Simulation summary

DFT-r2SCAN predicts that CrMnCoGe (space group F-43m) has an electrons per atom (filled shells, Ge 4s) of 1.4, a band centre from the Fermi level (filled shells, Ge 4s) of -10.06 eV, an electrons per atom (filled shells, Ge 4p) of 3.3 and a band centre from the Fermi level (filled shells, Ge 4p) of -4.49 eV.

DFT-r2SCAN gives the Rh-Zn compound RhZn4 (space group I4/m) an electrons per atom (filled shells, Rh 4d) of 8.9, a band centre from the Fermi level (filled shells, Rh 4d) of -2.30 eV, an electrons per atom (filled shells, Zn 3d) of 10 and a band centre from the Fermi level (filled shells, Zn 3d) of -7.54 eV.

DFT-r2SCAN gives the Ba-Pt-Au compound Ba6Pt3Au (space group P2_1/m) an electrons per atom (filled shells, Ba 5p) of 6.0, a band centre from the Fermi level (filled shells, Ba 5p) of -14.12 eV, an electrons per atom (filled shells, Pt 5d) of 9.5, a band centre from the Fermi level (filled shells, Pt 5d) of -2.88 eV, an electrons per atom (filled shells, Au 5d) of 9.9 and a band centre from the Fermi level (filled shells, Au 5d) of -4.48 eV.

DFT-r2SCAN predicts that the Nb-Ga compound Nb2Ga (space group P4_2/mnm) has an electrons per atom (filled shells, Nb 4d) of 4.2, a band centre from the Fermi level (filled shells, Nb 4d) of -1.98 eV, an electrons per atom (filled shells, Ga 4s) of 1.0, a band centre from the Fermi level (filled shells, Ga 4s) of -7.15 eV, an electrons per atom (filled shells, Ga 4p) of 2.3 and a band centre from the Fermi level (filled shells, Ga 4p) of -3.11 eV.

r²SCAN+rVV10 predicts that C4H7Al3FN2O12P3 (space group P-1) has an electrons per atom (filled shells, O 2p) of 5.1, a band centre from the valence band top (filled shells, O 2p) of -3.01 eV, an electrons per atom (filled shells, N 2p) of 3.2, a band centre from the valence band top (filled shells, N 2p) of -5.54 eV, an electrons per atom (filled shells, H 1s) of 0.6 and a band centre from the valence band top (filled shells, H 1s) of -5.73 eV.

DFT-r2SCAN gives La6Au5In (space group Immm) an electrons per atom (filled shells, La 5d) of 2.2, a band centre from the Fermi level (filled shells, La 5d) of -2.33 eV, an electrons per atom (filled shells, La 4f) of 0.2, a band centre from the Fermi level (filled shells, La 4f) of -1.89 eV, an electrons per atom (filled shells, Au 5d) of 9.6 and a band centre from the Fermi level (filled shells, Au 5d) of -4.86 eV.

DFT-r2SCAN predicts that Ba3Ga3Si2 (space group Cmcm) has an electrons per atom (filled shells, Si 3p) of 3.4 and a band centre from the Fermi level (filled shells, Si 3p) of -2.50 eV.

r²SCAN+rVV10 gives LiUO2(AsO4)·4H2O (space group P4/n) an electrons per atom (filled shells, U 6d) of 1.7, a band centre from the valence band top (filled shells, U 6d) of -2.89 eV, an electrons per atom (filled shells, U 5f) of 2.6, a band centre from the valence band top (filled shells, U 5f) of -1.28 eV, an electrons per atom (filled shells, H 1s) of 0.4 and a band centre from the valence band top (filled shells, H 1s) of -6.17 eV.

DFT-r2SCAN gives the barium copper magnesium selenide BaCuMg2Se4 (space group Cmcm) an electrons per atom (filled shells, Ba 5p) of 6.0, a band centre from the Fermi level (filled shells, Ba 5p) of -12.57 eV, an electrons per atom (filled shells, Cu 3d) of 9.6, a band centre from the Fermi level (filled shells, Cu 3d) of -2.29 eV, an electrons per atom (filled shells, Se 4p) of 5.2 and a band centre from the Fermi level (filled shells, Se 4p) of -2.16 eV.

r²SCAN+rVV10 predicts that ThTe2At2 (space group C2/m) has an electrons per atom (filled shells, Th 6d) of 2.5, an electrons per atom (filled shells, Th 5f) of 0.6, a band centre from the valence band top (filled shells, Th 5f) of -1.19 eV, an electrons per atom (filled shells, Te 5s) of 1.8, a band centre from the valence band top (filled shells, Te 5s) of -10.38 eV and an electrons per atom (filled shells, Te 5p) of 4.1.

DFT-r2SCAN predicts that ordered Sc2Se0.5S2.5 (space group C2/m) has an electrons per atom (filled shells, Sc 3d) of 1.6, an electrons per atom (filled shells, Se 4p) of 4.8, a band centre from the valence band top (filled shells, Se 4p) of -3.15 eV, an electrons per atom (filled shells, S 3p) of 4.8 and a band centre from the valence band top (filled shells, S 3p) of -2.06 eV.

DFT-r2SCAN gives the niobium manganese zinc carbide Nb2Mn4Zn3C3 (space group C2/c) an electrons per atom (filled shells, C 2p) of 3.4 and a band centre from the Fermi level (filled shells, C 2p) of -4.76 eV.

DFT-r2SCAN predicts that La3Au4Ge4 (space group C2/m) has an electrons per atom (filled shells, La 5d) of 2.1, a band centre from the Fermi level (filled shells, La 5d) of -2.46 eV, an electrons per atom (filled shells, La 4f) of 0.2, a band centre from the Fermi level (filled shells, La 4f) of -1.94 eV, an electrons per atom (filled shells, Au 5d) of 9.5 and a band centre from the Fermi level (filled shells, Au 5d) of -5.12 eV.

DFT-r2SCAN predicts that the calcium cobalt nitride Ca7CoN6 (space group Pbcn) has an electrons per atom (filled shells, Co 3d) of 7.0, a band centre from the valence band top (filled shells, Co 3d) of -4.04 eV, an electrons per atom (filled shells, N 2p) of 4.7 and a band centre from the valence band top (filled shells, N 2p) of -1.79 eV.

DFT-r2SCAN gives Ca2ZrRh3 (space group Cmmm) an electrons per atom (filled shells, Zr 4d) of 2.9, a band centre from the Fermi level (filled shells, Zr 4d) of -2.75 eV, an electrons per atom (filled shells, Rh 4d) of 8.7 and a band centre from the Fermi level (filled shells, Rh 4d) of -2.20 eV.

r²SCAN+rVV10 gives the chromium selenide Cr3Se4 (space group P-3m1) an electrons per atom (filled shells, Cr 3d) of 4.8, a band centre from the Fermi level (filled shells, Cr 3d) of -2.65 eV, an electrons per atom (filled shells, Se 4p) of 4.6 and a band centre from the Fermi level (filled shells, Se 4p) of -3.84 eV.

DFT-r2SCAN gives the Y-Au-Ga compound Y3Au2Ga9 (space group Immm) an electrons per atom (filled shells, Y 4d) of 2.2, a band centre from the Fermi level (filled shells, Y 4d) of -2.64 eV, an electrons per atom (filled shells, Au 5d) of 9.5, a band centre from the Fermi level (filled shells, Au 5d) of -5.69 eV, an electrons per atom (filled shells, Ga 4s) of 1.1 and a band centre from the Fermi level (filled shells, Ga 4s) of -7.04 eV.

DFT-r2SCAN predicts that the Ca-Zn-Ga compound Ca3Zn9Ga2 (space group Immm) has an electrons per atom (filled shells, Zn 3d) of 10, a band centre from the Fermi level (filled shells, Zn 3d) of -7.56 eV, an electrons per atom (filled shells, Ga 4s) of 1.6, a band centre from the Fermi level (filled shells, Ga 4s) of -6.50 eV, an electrons per atom (filled shells, Ga 4p) of 3.5 and a band centre from the Fermi level (filled shells, Ga 4p) of -2.98 eV.

r²SCAN+U predicts that the thallium strontium iron oxide TlSr2FeO5 (space group Cmc2_1) has an electrons per atom (filled shells, Tl 6s) of 0.9, a band centre from the valence band top (filled shells, Tl 6s) of -5.27 eV, an electrons per atom (filled shells, Tl 6p) of 0.8, a band centre from the valence band top (filled shells, Tl 6p) of -2.70 eV, an electrons per atom (filled shells, Fe 3d) of 5.7 and a band centre from the valence band top (filled shells, Fe 3d) of -4.95 eV.

r²SCAN+rVV10 gives Y4RhTe2Se (space group P2/m) an electrons per atom (filled shells, Y 4d) of 2.0, a band centre from the Fermi level (filled shells, Y 4d) of -2.87 eV, an electrons per atom (filled shells, Rh 4d) of 8.4, a band centre from the Fermi level (filled shells, Rh 4d) of -2.55 eV, an electrons per atom (filled shells, Te 5s) of 1.7 and a band centre from the Fermi level (filled shells, Te 5s) of -12.22 eV.

r²SCAN+U predicts that the thallium lead uranium chloride TlPbUCl6 (space group P-31c) has an electrons per atom (filled shells, U 6d) of 1.6, an electrons per atom (filled shells, U 5f) of 3.2, a band centre from the valence band top (filled shells, U 5f) of -0.12 eV, an electrons per atom (filled shells, Cl 3p) of 5.4 and a band centre from the valence band top (filled shells, Cl 3p) of -4.10 eV.

DFT-r2SCAN predicts that the La-Y-Ag compound LaY2Ag (space group P4/mmm) has an electrons per atom (filled shells, Ag 4d) of 9.7 and a band centre from the Fermi level (filled shells, Ag 4d) of -5.18 eV.

DFT-r2SCAN predicts that KBa4(BO3)3 (space group Ama2) has an electrons per atom (filled shells, K 3p) of 6.0, a band centre from the valence band top (filled shells, K 3p) of -13.04 eV, an electrons per atom (filled shells, Ba 5p) of 5.9, a band centre from the valence band top (filled shells, Ba 5p) of -10.69 eV, an electrons per atom (filled shells, B 2p) of 1.1 and a band centre from the valence band top (filled shells, B 2p) of -3.75 eV.

r²SCAN+rVV10 predicts that C14H16Ag2F6N6O8S2 (space group C2/m) has an electrons per atom (filled shells, N 2p) of 3.2, a band centre from the valence band top (filled shells, N 2p) of -5.21 eV, an electrons per atom (filled shells, H 1s) of 0.5, a band centre from the valence band top (filled shells, H 1s) of -7.04 eV, an electrons per atom (filled shells, S 3p) of 1.4 and a band centre from the valence band top (filled shells, S 3p) of -7.60 eV.

r²SCAN+U predicts that ZnFeO(AsO4) (space group P2_12_12_1) has an electrons per atom (filled shells, As 4p) of 1.2, a band centre from the valence band top (filled shells, As 4p) of -5.44 eV, an electrons per atom (filled shells, O 2p) of 5.1 and a band centre from the valence band top (filled shells, O 2p) of -3.08 eV.

DFT-r2SCAN predicts that BaLa2TeO7 (space group P2_1/c) has an electrons per atom (filled shells, Te 5s) of 0.7, a band centre from the valence band top (filled shells, Te 5s) of -8.61 eV, an electrons per atom (filled shells, Te 5p) of 1.2, a band centre from the valence band top (filled shells, Te 5p) of -4.77 eV, an electrons per atom (filled shells, O 2p) of 4.9 and a band centre from the valence band top (filled shells, O 2p) of -1.69 eV.

DFT-r2SCAN gives Pr3WO6Cl3 (space group P6_3/m) an electrons per atom (filled shells, Pr 5d) of 1.2, a band centre from the valence band top (filled shells, Pr 5d) of -2.58 eV, an electrons per atom (filled shells, W 5d) of 3.0, a band centre from the valence band top (filled shells, W 5d) of -4.27 eV, an electrons per atom (filled shells, O 2p) of 4.8 and a band centre from the valence band top (filled shells, O 2p) of -2.12 eV.

DFT-r2SCAN predicts that Ac2AuO2 (space group I4/mmm) has an electrons per atom (filled shells, Au 5d) of 9.7, a band centre from the Fermi level (filled shells, Au 5d) of -4.44 eV, an electrons per atom (filled shells, Ac 6d) of 1.3, a band centre from the Fermi level (filled shells, Ac 6d) of -4.32 eV, an electrons per atom (filled shells, Ac 5f) of 0.4 and a band centre from the Fermi level (filled shells, Ac 5f) of -4.07 eV.

r²SCAN+rVV10 predicts that C7H9FO3 (space group P2_12_12_1) has an electrons per atom (filled shells, C 2p) of 2.6, a band centre from the valence band top (filled shells, C 2p) of -4.79 eV, an electrons per atom (filled shells, H 1s) of 0.6, a band centre from the valence band top (filled shells, H 1s) of -5.14 eV, an electrons per atom (filled shells, O 2p) of 4.7 and a band centre from the valence band top (filled shells, O 2p) of -3.21 eV.

DFT-r2SCAN gives the Ni-Rh-Ir-Ga compound NiRh4IrGa2 (space group P4/mmm) an electrons per atom (filled shells, Ga 4s) of 1.2, a band centre from the Fermi level (filled shells, Ga 4s) of -7.57 eV, an electrons per atom (filled shells, Ga 4p) of 2.2 and a band centre from the Fermi level (filled shells, Ga 4p) of -4.27 eV.

r²SCAN+rVV10 gives the cesium protactinium iodide Cs2PaI8 (space group C2/m) an electrons per atom (filled shells, Cs 5p) of 6.0, a band centre from the Fermi level (filled shells, Cs 5p) of -8.74 eV, an electrons per atom (filled shells, Pa 6d) of 2.8, an electrons per atom (filled shells, Pa 5f) of 1.6, a band centre from the Fermi level (filled shells, Pa 5f) of -2.30 eV and an electrons per atom (filled shells, I 5p) of 5.2.

DFT-r2SCAN gives Sr2Pt4ZnGa3 (space group P-4m2) an electrons per atom (filled shells, Pt 5d) of 9.2, a band centre from the Fermi level (filled shells, Pt 5d) of -3.48 eV, an electrons per atom (filled shells, Zn 3d) of 10, a band centre from the Fermi level (filled shells, Zn 3d) of -7.39 eV, an electrons per atom (filled shells, Ga 4s) of 1.4 and a band centre from the Fermi level (filled shells, Ga 4s) of -6.83 eV.